Calculated properties

| Compound | Space group | Method | Interband ε2 (0.5 eV) | Interband ε2 (0.75 eV) | Interband ε2 (1 eV) | Interband ε2 (1.25 eV) | Interband ε2 (1.5 eV) | Interband ε2 (2 eV) |
|---|---|---|---|---|---|---|---|---|
| Ga4 Mg1 Rh1 | Pmma, no. 51 | r²SCAN | 33 | 32 | 21 | 31 | 35 | 36 |
| rocksalt CeTe | - | r2SCAN+rVV10 | 16 | 20 | 14 | 8.3 | 8.7 | 3.1 |